DFT results

Ru5FeTi6 (No. 71)
functional: r2SCAN
states at the Fermi level: 0.22 per eV per atom

Sn2Sc6N (No. 225)
functional: r2SCAN
elastic constant (C11): 120 GPa
elastic constant (C12): 70.5 GPa
elastic constant (C44): 64.3 GPa

GdCeS2 (No. 166)
functional: r2SCAN
formation energy: -2.31 eV/atom

C7H6N2O8 (No. 5)
functional: r2SCAN+SOC
valence spin splitting: 0.00 meV
conduction spin splitting: 1 meV

Zr3Fe8Ir (R3m)
functional: r2SCAN
magnetic moment: 1.48 μB/atom

Tl3Bi3US8 (R-3m)
functional: r2SCAN+rVV10 shifted to the HSE06 gap
refractive index at long wavelengths: 3.02
electronic permittivity: 9.12
refractive index at 589 nm: 3.49
birefringence at long wavelengths: 0.045
birefringence at 589 nm: 0.065
onset of direct absorption at 1 per μm: 2.04 eV

YbNaSe2 (No. 194)
functional: r2SCAN+rVV10
states at the Fermi level per eV per atom of its element (Yb 5d): 0.030
states at the Fermi level per eV per atom of its element (Yb 4f): 1.89
states at the Fermi level per eV per atom of its element (Se 4p): 0.36

Fe2Ni2Ga (R-3m)
functional: r2SCAN
unscreened plasma energy of free electrons: 6.15 eV
least unscreened plasma energy over polarisations: 5.77 eV
lowest plasmon: 15.79 eV
plasmonic quality −ε1/ε2 at 633 nm: 0.19
sunlight absorbed by an opaque piece: 36 %
daylight through a 10 nm film: 26 %

Zn4MgSc5 (No. 123)
functional: r2SCAN
bulk modulus: 72 GPa

CrMnO3 (No. 2)
functional: r2SCAN+U
gap slope with pressure: -2.7 meV/GPa
computed gap slope with log volume: 0.55 eV
computed least direct gap slope with log volume: 0.36 eV
log moment slope with log volume: 0.28
hydrostatic bulk modulus: 199 GPa

Li4AgCl5 (P3m1)
functional: r2SCAN shifted to the HSE06 gap
onset of direct absorption at 1 per μm: 4.17 eV
computed onset above band gap: 0.51 eV
onset of direct absorption at 10 per μm: 7.27 eV
direct absorption at 589 nm: 0.00 per μm
efficiency of an ideal solar cell 0.5 μm thick by direct absorption: 0.1 %

Ce2Li2Ge3 (No. 63)
functional: r2SCAN
interband ε2 (0.5 eV): 32
interband ε2 (0.75 eV): 19
interband ε2 (1 eV): 16
interband ε2 (1.25 eV): 16
interband ε2 (1.5 eV): 15
interband ε2 (2 eV): 18

C15H15N3O5Zn (P-1)
functional: r2SCAN+rVV10
energy above hull: 171 meV/atom
cohesive energy: 4.98 eV/atom
density: 1.77 g/cm³

CoZnGe2O6 (No. 2)
functional: HSE06
computed band gap: 2.95 eV

Pd9SrGe2 (No. 141)
functional: r2SCAN
mean interband ε2 from 800 to 2500 nm: 40

Al3NiHf2 (No. 194)
functional: r2SCAN
formation energy: -0.58 eV/atom